{"formula": "orthorhombic Na2PdP", "sg": "#63", "case": "(100) face", "xc": "DFT-PBEsol", "vacuum work function [eV]": 2.38}
{"formula": "orthorhombic Ba3Ir", "sg": "#62", "case": "(010) face", "xc": "DFT (r2SCAN)", "vacuum work function [eV]": 2.48}
{"formula": "Sc2RuZn3", "sg": "P63/mmc", "case": "(11-22) surface", "xc": "DFT (r2SCAN)", "vacuum work function [eV]": 3.80}
{"formula": "monoclinic Mn6AlSi", "sg": "#12", "case": "(10-2) face", "xc": "DFT (r2SCAN)", "vacuum work function [eV]": 4.27}